DFT results

ZrO2 in the tetragonal P42/nmc structure with La replacing 6.25% of the cations, charge-balanced by vacancies on 1.56% of the O sites, in-plane lattice fixed to the polar phase's (001) plane at -2% biaxial strain, most stable orientation of this phase, one Zr30La2O63 special quasirandom structure / GGA-PBEsol (remark: the same calculation in r2SCAN+rVV10 missed its lab check; the tetragonal cell is distorted, and is tetragonal only on average; functionals disagree widely) / ε_r^S (static, mean): 62.9 / mechanically clamped static dielectric constant in the film's thickness direction, with the fourfold axis in that direction: 22.0 / smallest principal value of ε_r^S (static): 22.0 / intermediate principal low-frequency dielectric constant at constant strain, ionic plus electronic: 50.9 / largest principal static relative permittivity ε^S: 115.7
C6H6* → cyclo[CCHCHCHCHCH]* + H* on the Co(0001) surface / harmonic transition-state theory on RPBE//rev-vdW-DF2 (remark: the reactant is unbound in this method, so this means little) / 200 °C forward rate constant, log10(k/s⁻¹): 2.9 / 300 °C forward rate constant, log10(k/s⁻¹): 4.7 / 400 °C forward rate constant, log10(k/s⁻¹): 6.0
loss of one N atom from adsorbed HCN to the Al/Co-terminated CoAl(110) surface, leaving CH* and N* / optB88-vdW//rev-vdW-DF2 (remark: the same calculation in rev-vdW-DF2 missed its lab check) / activation energy from the adsorbed reactant: 1.55 eV / transition-state level on the energy profile, with the gas-phase reactant as zero: -0.62 eV
antiparallel bilayer of BN in Ab Cb stacking, stacking sequence read from the bottom up, capital letters denote anions / optB86b-vdW (remark: not checked against measurements; sensitive to the choice of valence shells) / energy relative to Ab Ba stacking: 3.80 meV per unit cell / distance from the top atomic plane of the lower layer to the bottom atomic plane of the upper layer: 3.301 Å
freestanding (100)-oriented rutile SnO2 (P42/mnm) film 6 cation layers thick, 2×1 cell, with 1 × (O replaced by 2 Cl) on each face per 30 Å² cell / one-shot HSE06 on r2SCAN+rVV10 orbitals and geometries (remark: not checked against measurements; a one-shot gap may be too wide; the k-mesh can miss a band edge) / electron affinity E_vac − E_C (bulk E_C, avg. of both faces): 6.72 eV
TiN (100), bare, reaction [C6H5N]H* + TiCl4 → [C6H5N]TiCl3* + HCl at a full inhibitor layer of aniline (bound by aniline → C6H6N* + ½ H2; 4.5 per nm²), less one molecule per cell,, lateral cell area: 1.78 nm² / optB88-vdW//r2SCAN+rVV10 (remark: not checked against measurements) / reaction energy including product desorption, relative to the separated reactants: -1.04 eV
gas-phase ion-pair formation e⁻ + AlH3(NCMe) → AlH3⁻ + MeCN⁺ + e⁻, NCMe: acetonitrile / ωB97M-V//ωB97X-D3(BJ) (remark: not checked against measurements) / 0 K thermochemical limit for the reaction: 12.46 eV
elementary step Al(N(CH3)2)I2* → N(CH3)2* + AlI2* on Al3Ti(110) with Al termination / rev-vdW-DF2 / Al–N distance in the transition state, breaking bond: 3.16 Å / magnitude of the imaginary frequency at the transition state in the rigid-slab approximation: 114 cm⁻¹ / transition-state net Bader charge of the adsorbate: -1.43 e / ZPE correction to the forward barrier: -0.05 eV
single Sb atom inserted into an amorphous SiCN:H network with 39 at.% H, charge state +3, ground-state site in each structural model, averaged over models / r²SCAN (remark: the glass is a bond-switching model) / Sb Bader charge: 1.51 e / total magnetic moment: 0 μB
a shorted capacitor of wurtzite AlN (0001) between W(110) electrodes, 12 cation planes thick, bcc W strained to fit the film, abrupt single-domain model / LDA on r2SCAN+rVV10 geometries (remark: not checked against measurements) / out-of-plane electric field E_z inside the film (negative if antiparallel to P): 2.9 MV/cm
gas-phase reaction e + VO2Br → VOBr + O⁺ + 2e / PBE0-D3(BJ)//ωB97X-D3(BJ) (remark: not checked against measurements) / 0 K thermochemical limit for the reaction: 18.85 eV
N dangling bond (back-bonded to two Si) near the nitrided SiO2/Si(110) interface, 0.3 Å into the amorphous SiO2 from interface 2, total charge +1, reaction: among the atoms of N-H + H on an anion, a step that breaks Si-Si, Si-H, Si-H and N-H and forms Si-N, Si-Si and H-H / r2SCAN + transition-state theory with a kT/h prefactor (remark: one path at one site in one model; a more direct path may be much lower; more than one step, with one saddle converged; a lower spin state wasn't relaxed; not checked against measurements) / lg(k_f/s⁻¹), ZPE-corrected, at 125 °C: -7.4 / lg(k_f/s⁻¹), ZPE-corrected, at 400 °C: 1.1 / log10 of the backward rate constant in s⁻¹, including ZPE correction, at 125 °C: -6.6 / log10 of the backward rate constant in s⁻¹, including ZPE correction, at 400 °C: 1.6
Sn-doped t-HfO2 (P42/nmc, 6.25% Sn on cation sites), relaxed lattice parameters and positions (zero stress), one Hf30Sn2O64 SQS, no configurational averaging / r2SCAN+rVV10 (remark: not checked against measurements) / orientationally averaged ε_∞: 4.71
hexagonal Ti5Si3 [P63/mcm, hexagonal], Ag(i) diffusion / r²SCAN (remark: not checked against measurements) / E_m along [001]: 0.17 eV / 3D migration barrier: 3.25 eV / solution energy at the highest saddle point, relative to bulk Ag: 2.75 eV / relative energy of the true interstitial configuration, referenced to the most stable configuration with the atom on a host site: 0.08 eV / activation energy for migration as a true interstitial, with no stop on a host atom's site: 0.09 eV
a-In-Zn-O (cation ratio In:Zn = 1:1), O atom (bonded to 1 In and 2 Zn; to 1 In and 3 Zn without the defect; 2.77 Å from the defect) at an O vacancy (charge +2; the missing O was bonded to 3 In and 1 Zn; nearest metals Zn at 2.1 Å, In at 2.4 Å, In at 2.6 Å, In at 2.7 Å and Zn at 2.8 Å) / r²SCAN (remark: not checked against measurements; a learned potential made the glass; without the cell's charged background, about 0.2 eV higher per unit of positive charge; with the core hole its sign may differ) / initial-state chemical shift of the O 1s binding energy from its mean in the defect-free film: 0.32 eV / O 1s binding energy shift in the initial-state approximation, relative to the same atom without the defect: 0.08 eV
MoI2 adsorbed on Mo(321) / rev-vdW-DF2 (remark: some starts fell apart, so it may be short-lived) / d_min(Mo_ads-Mo_surf): 2.42 Å / shortest I–Mo bond length between adsorbate and surface: 2.87 Å / longest molybdenum-iodine bond length in the adsorbate: 3.16 Å
Zn0.67Mg0.33O (wurtzite), Sr content 8.33% of cation sites, relaxed lattice parameters and positions (zero stress), one Zn28Mg16Sr4O48 SQS, no configurational averaging / r2SCAN+rVV10 / ECN of Zn: 4.0 / average bond length of Zn: 1.979 Å / ECN of Mg: 4.0 / average bond length of Mg: 1.974 Å / ECN of Sr: 4.1 / average bond length of Sr: 2.332 Å
MoOCl4 adsorbed on hydroxylated anatase TiO2(001), with 4.7 terminal OH per nm², coverage 0.78 per nm², intact / r2SCAN+rVV10 (remark: not checked against measurements; the real surface's reconstruction is left out) / adsorption energy, defined as E(adsorbate/surface) − E(surface) − E(free adsorbate): -1.14 eV
O3 on clean Pd(111), coverage 0.95 per nm², reacted: split into O2 (on Pd) and O (on Pd), 1 O-O bond opened / r2SCAN+rVV10 (remark: this method missed its lab check; other products may be lower) / energy change on reactive adsorption of the gas-phase molecule (negative if exothermic): -4.21 eV
Rh (111) surface, no adsorbates, etch step HF(g) → F (on 3 Rh) + H (on 3 Rh) (HF breaking its H-F bond), lateral cell area of 0.99 nm² / r2SCAN+rVV10 (remark: r2SCAN+rVV10's magnetism here may be an artefact) / Bader charge of the reacting F atom at the transition state: -0.62 e / Bader charge of the reacting H atom at the transition state: 0.23 e
reaction Zr(SH)4(g) + e⁻ → Zr(SH)3(g) + SH⁺(g) + 2e⁻ / r2SCAN-D4//ωB97X-D3(BJ) (remark: not checked against measurements) / 0 K thermochemical limit for the reaction: 14.16 eV
(100) HfF4, reaction Hf(NMe2)2* + F* + HNMe2(g) → Hf(NMe2)3* + HF(g) at a top Hf atom (originally bonded to 6 F), lateral cell area of 1.52 nm² / rev-vdW-DF2//r2SCAN+rVV10 (remark: not checked against measurements; a state may be metastable) / ligand-uptake reaction energy: 2.05 eV
O vacancy with added H near the interface of amorphous Al2O3 on β-Ga2O3(-201), within non-crystalline Al2O3, 1.1 Å from interface no. 1 / HSE06 (remark: one site in one model; a lower structure may be missing; the passivant doesn't stay bonded at the defect; a nearby site is lower; a lower state of another sort isn't counted; not checked against measurements) / binding energy (positive if bound) relative to interstitial H 5.3 Å into the amorphous Al2O3 (Fermi level at the VBM of β-Ga2O3): -1.04 eV / binding energy (positive if bound) relative to interstitial H 5.3 Å into the amorphous Al2O3 (Fermi level at mid-gap of β-Ga2O3): -1.04 eV
aqueous-phase oxidation of SiH2F-SiH3 (a model cluster for silicon) by HO2⁻ at the Si-Si bond, with 3 extra water molecules treated explicitly, 1 mol L⁻¹ etchant, oxidation via a multistep mechanism / PBE0-D3(BJ)/SMD//B3LYP-D4 (remark: this method missed its lab check) / Gibbs free energy of the reactant complex relative to the separated reactants at 25 °C: 20.4 kJ/mol / Gibbs free energy of the first intermediate (adduct) relative to the separated reactants at 25 °C: 12.7 kJ/mol / Gibbs energy of the second transition state relative to the separated reactants (Si-O forms and Si-O breaks, 25 °C): 20.1 kJ/mol / free energy of intermediate 2 (an adduct) with respect to the isolated reactants at 25 °C: -31.0 kJ/mol / Gibbs energy of the third transition state relative to the separated reactants (Si-O forms, Si-Si breaks and O-O breaks, 25 °C): -7.6 kJ/mol / ΔG_PC relative to isolated reactants (T = 25 °C): -533.3 kJ/mol